Simulation summary

hexagonal Zr3Ti3Sn2Ga (P-62m, No. 189) was studied in DFT-PBEsol (remark: without LO-TO splitting), where its ω_max(Γ) equals 293 cm^-1.
PbZn3S2Se2 (Pmm2) was studied in DFT-HSE06, where its average volume per atom equals 24.8 A^3/atom.
Within ωB97X, monoclinic CdZrSi2O7 (C2, No. 5) (-4.5% uniaxial strain along [100]) is found to have a computed Eg^dir of 10.71 eV.
Within DD-r²SCANH, tetragonal ordered In0.5Al0.5BN2 (I-42m, No. 121) is found to have a computed Eg^dir of 4.610 eV.
Within TM, orthorhombic InPtSi (Pnma, No. 62) is found to have an average volume per atom of 17.4 A^3/atom.
Within PBEsol+DMFT, Cu3Au-type PtNi3 is found to have a maximum PM-phase persistent d-shell moment of 0.308 Bohr magnetons, a maximum short-time (τ = 0) d-shell moment of 1.053 Bohr magnetons and a m*/m_band of 1.955.
monoclinic C4H8N2S2 (C2/c, No. 15) (at 4 GPa) was studied in HISS, where its effective mass of electrons equals 1.53 m_0.
rhombohedral ordered CsSn0.5Ge0.5I3 (R3m, No. 160) (-1% uniaxial strain along [11-20]) was studied in DFT-PBEsol, where its unit cell dimension a equals 8.454 Å, its unit-cell edge length c equals 41.75 Å, its density equals 4.727 g/cm^3, its ⟨dNN⟩ equals 3.194 Å, its shortest Sn–neighbor distance in the first coordination shell equals 3.030 Å and its longest Sn–neighbour distance in the first coordination sphere equals 3.083 Å.